Formula  Space group  System  Theory  Remark  Result
GaZr2C  P63/mmc  anion: C  r²SCAN  -  energy of hydrolysis to CH4 -2.73 eV per H₂O
HfLi2N2  P-3m1  -  r2SCANh  -  calculated least direct gap 3.83 eV; calculated band gap with spin-orbit coupling 2.90 eV; density 7.43 g/cm³; energy above competing phases -115 meV/atom
TiFe2Co5  Pbam  -  r²SCAN  -  mean energy of a set of vacancies 1.31 eV
SnPdSe  P213  (110) facet  r2SCAN+rVV10  -  surface energy 1.04 J/m²
Pt4Sc5Si6  Immm  -  r²SCAN  -  volume 16.6 Å³ per atom
ReMo8Sc15O48  Fmm2  -  r²SCAN  -  energy of formation -2.97 eV per atom
NaBiO2  C2/c  -  an optimally tuned hybrid (PBE-based, with a spin-orbit correction)  -  calculated excess of the least direct gap over the band gap, by the optimally tuned hybrid 0.00 eV
CuTbSb2  P4/nmm  -  RPBE  +1.91 eV on another face  adsorption energy of H less that of Cl by RPBE 1.35 eV
ZrMg15Si16O48  Cmm2  -  r²SCAN  -  net moment 0.00 μB per atom
Fe4Mn  Fmmm  (001) facet  RPBE  -  adsorption energy of O by RPBE -1.48 eV; adsorption energy of C by RPBE 1.68 eV; adsorption energy of C less that of O by RPBE 3.163 eV
Ni3Na2O5  P-1  -  r2SCAN+U+rVV10  -  volume 9.5 Å³ per atom
Al7Ga16In8SbO48  C2  -  r2SCANh  -  calculated band gap with spin-orbit coupling 1.79 eV; density 5.79 g/cm³; energy above competing phases 66 meV/atom
Cu2ZrBr6  C2/m  -  r2SCAN+rVV10  -  net moment 0.00 μB per atom
CsAsSe3  P21  -  r²SCAN  -  energy of formation -0.62 eV per atom
CoFe2B2  P4/mbm  (201) facet  r²SCAN  -  adsorption energy of F by r2SCAN -0.793 eV
IrZr15Si16  C2  -  r²SCAN  -  net moment 0.00 μB per atom
Cs3IO5  Cmcm  (101) facet  r²SCAN  -  surface energy 0.32 J/m²
Lu2Ba2O5  Pbam  -  r²SCAN  -  electronic permittivity by r2SCAN 3.94
Cd5Bi3O12  P-62m  -  r²SCAN  -  density 8.54 g/cm³; cohesive energy 3.41 eV/atom; states at Fermi level 0.10 per eV per atom
In4S3  Pnnm  -  r2SCAN+rVV10  -  net moment 0.00 μB per atom
Ti16Fe12CdCa3O48  R3  -  r2SCAN+U  -  shear modulus 101 GPa; Young's modulus 261 GPa
HgMg2Te3  Cc  neutral Mg vacancy  r2SCAN+rVV10  -  change of the net moment by a vacancy 0.00 μB
BaP3  C2/m  -  r²SCAN  -  binding energy of a hydrogen-like donor 37.1 meV; orbital radius of a hydrogen-like donor 13.5 Å; static permittivity that screens a point charge 14.4
TiTe3  P21/m  -  r2SCAN+rVV10  -  exfoliation energy 25.34 meV/Å²